First-principles data

| Formula | Space group | Case | Method | Result |
|---|---|---|---|---|
| CaPdTeO6 | P-31c | (0001) surface, ending in half a plane of Ca over 3 O, from the bulk band edges | r²SCAN | electron affinity 2.77 eV |
| RhCa₂B | C2/m, No. 12 | - | r2SCAN+rVV10 | exfoliation energy 80.0 meV/Å²; exfoliation energy 241 meV/atom; layer states at Fermi level 0.59 per eV per atom; layer work function 3.43 eV; layer thickness between outermost nuclei 5.04 Å |